{"formula": "amorphous Ga2O3", "case": "Ga atom (neighbours O at 1.88, 1.91, 1.93 and 2.09 Å; H at 1.69 Å; nearest metal Ga at 2.84 Å; 1.69 Å from the defect) at an O vacancy holding one H (charge 0; as H on metal; the missing O was bonded to 3 Ga; nearest metals Ga at 1.6 Å, Ga at 1.8 Å, Ga at 2.0 Å, Ga at 3.2 Å and Ga at 3.4 Å)", "xc": "LAK on r2SCAN geometries", "remark": "not checked against measurements; a learned potential made the glass; the isotropic part lacks core polarization; this form is never the stable one in HSE06", "isotropic hyperfine coupling a_iso of gallium-69 [MHz]": 996, "principal value of A(⁶⁹Ga) with the smallest magnitude [MHz]": 960, "⁶⁹Ga hyperfine principal value (intermediate in magnitude) [MHz]": 962, "principal ⁶⁹Ga HFCC (largest in magnitude) [MHz]": 1065}
{"formula": "amorphous InGaZnO4 (a-InGaZnO4)", "case": "Ga atom (neighbours O at 1.79, 1.82 and 1.88 Å; nearest metal Zn at 3.10 Å; 1.86 Å from the defect) with the most spin in its sphere at an O vacancy (charge +1; the missing O was bonded to 1 In, 1 Ga and 2 Zn; nearest metals Ga at 1.9 Å, Zn at 2.0 Å, In at 2.5 Å, Zn at 2.6 Å and Zn at 3.3 Å)", "xc": "LAK on r2SCAN geometries", "remark": "not checked against measurements; a learned potential made the glass; it may ionize in a larger cell; the isotropic part lacks core polarization; this form is never the stable one in HSE06", "isotropic hyperfine coupling a_iso of gallium-69 [MHz]": 1177, "principal value of A(⁶⁹Ga) with the smallest magnitude [MHz]": 1121, "⁶⁹Ga hyperfine principal value (intermediate in magnitude) [MHz]": 1124, "principal ⁶⁹Ga HFCC (largest in magnitude) [MHz]": 1286}